ReTe2Cl12 (space group P-1) / r²SCAN+rVV10 / V_zz(Re): 1.06 ×10²¹ V/m² / (V_xx − V_yy)/V_zz at the Re site: 0.36 / magnitude of the Re quadrupole coupling constant: 49.5 MHz / highest nuclear quadrupole resonance frequency of rhenium: 14.5 MHz / V_zz(Te): -26.3 ×10²¹ V/m² / (V_xx − V_yy)/V_zz at the Te site: 0.04
CaAg2Ga3 (space group P6/mmm) / r2SCAN meta-GGA / V_zz(Ca): 1.70 ×10²¹ V/m² / (V_xx − V_yy)/V_zz at the Ca site: 0.00 / magnitude of the Ca quadrupole coupling constant: 1.68 MHz / highest nuclear quadrupole resonance frequency of calcium: 0.360 MHz / V_zz(Ag): -3.52 ×10²¹ V/m² / (V_xx − V_yy)/V_zz at the Ag site: 0.00